## bixbyite In2O3 (space group Ia-3), interstitial Mo
r²SCAN results
remark: this charge state isn't settled
distance between Mo and its nearest neighbor O in the +6 charge state: 1.85 Å
distance between Mo and its nearest neighbor O in the +5 charge state: 1.90 Å
distance between Mo and its nearest neighbor O in the +4 charge state: 1.95 Å
distance between Mo and its nearest neighbor O in the +3 charge state: 2.09 Å

## otherwise H-terminated 4H-SiC(000-1) with bilayer steps, reaction SiH3CH3(g) → SiH2CH3* + H* (dissociative adsorption; SiH2CH3 goes to the C atom and H to the Si atom) at an atom of a step's edge and the lower terrace's nearest (bare Si and bare C), surface supercell of 2.62 nm²
RPBE//r²SCAN+rVV10 results
remark: r2SCAN+rVV10 missed its lab check on barriers; a barrierless path may exist; a lower path may exist; the saddle may be that of another motion
E<sub>a</sub> from the adsorbed state: 0.04 eV
TS energy vs. separated reactants: 0.11 eV
reverse activation energy: 1.64 eV
overall energy barrier (largest rise from any state to a later one): 0.11 eV

## GaN (wurtzite), Zn content 8.33% and Hf content 8.33% of cation sites, single-domain, fully relaxed Ga<sub>40</sub>Zn<sub>4</sub>Hf<sub>4</sub>N<sub>48</sub> supercell, one special quasi-random structure
HSE06 results
remark: not checked against measurements
stiffness tensor element c<sub>11</sub>: 332 GPa
stiffness tensor element c<sub>12</sub>: 135 GPa
stiffness tensor element c<sub>13</sub>: 106 GPa
stiffness tensor element c<sub>33</sub>: 332 GPa
stiffness tensor element c<sub>44</sub>: 89 GPa

## breakup of surface-bound TiNF<sub>3</sub> into surface-bound TiF<sub>3</sub> and N fragments on (100)-oriented, N/Ti-terminated TiN
RPBE//rev-vdW-DF2 results
remark: the saddle has no imaginary mode on a rigid slab; the top lies below the separated reactants or products
activation barrier relative to the adsorbed reactant: 2.49 eV

## the gas-phase reaction SrF2 → SrF + F
a collision-limit estimate on CCSD(T)//PBE0-D3(BJ) results
remark: not checked against measurements
log₁₀ of the upper-bound high-pressure-limit rate coefficient in s⁻¹ at 200 °C: -46.6
log₁₀ of the upper-bound high-pressure-limit rate coefficient in s⁻¹ at 300 °C: -35.7
log₁₀ of the upper-bound high-pressure-limit rate coefficient in s⁻¹ at 400 °C: -28.0

## amorphous Al2O3 with 7.2 OH per nm², reaction [C3H4F3S]* + MoO2Cl2 → Cl* + [C3H4F3S]MoO2Cl at a full inhibitor layer of CF3C2H4SH (bound by CF3C2H4SH + OH* → C3H4SF3* + H2O; 2.7 per nm²), 1.11 nm² cell
ωB97M-V//r²SCAN+rVV10 results
remark: not checked against measurements; one patch of a glass that a learned potential made; the slab has a lower form
E(separated products) − E(separated reactants): 0.08 eV

## isolated slab with 8 metal-atom layers built from bulk ferroelectric Pca21 HfO<sub>2</sub> in the (100) orientation, polar axis: c, in-plane lattice: relaxed, reference area: as cut, adsorbates: none
HSE06 on r²SCAN+rVV10 geometries results
remark: not checked against measurements; the k-mesh can miss a band edge
E<sub>vac</sub> − E<sub>CBM</sub>(bulk) averaged over both faces: 2.88 eV

## bare W(110), reaction MoCp2H2 → MoH(C5H5)2* + H* (MoCp2H2 = bis(cyclopentadienyl)dihydridomolybdenum) at a full inhibitor layer of butanethiol (bound by BuSH → C4H9* + S* + ½ H2; 2.7 per nm²), less one molecule per cell,, 1.48 nm² cell
optB88-vdW//r²SCAN+rVV10 results
remark: not checked against measurements; its electronic state is in doubt; the inhibitors move aside, over an unknown barrier
apparent activation energy relative to the separated reactants: -1.99 eV
activation barrier relative to the adsorbed state: 0.56 eV
ΔE<sub>TS</sub>, inhibited minus uninhibited surface, each at its best site: 2.28 eV